monoclinic CuTa2P6O21 (P21/c)
functional: r2SCAN shifted to the HSE06 gap
RI at 589 nm (vibration direction 17° from a): 1.64
refractive index at 589 nm for light polarized along b: 1.66
RI at 589 nm (40° from the c axis): 1.68